First-principles data

Crystal & Symmetry & Case & Method & Remark & Substitution energy [eV] \\
\hline
TiV$_{3}$O$_{8}$ & P1 & tantalum-for-vanadium substitution (site 1 of 3), 1/9 substitution & r2SCAN-L & doubtful: it includes the strain energy of another functional's geometry & -1.71 \\
Nb$_{5}$Si$_{3}$ & Fmmm & titanium-for-silicon substitution (10-fold site), 1/12 substitution & hybrid DFT (HSE06) & - & 3.05 \\
Ti$_{2}$Ge & P4/nmm & hafnium-for-titanium substitution (5-fold site), 1/16 substitution & r2SCAN-L & doubtful: it includes the strain energy of another functional's geometry & -0.19 \\
LiBr & F-43m & I substituting for Br, 1 in 27 & MACE-MPA-0 (machine-learned potential) & - & 0.71 \\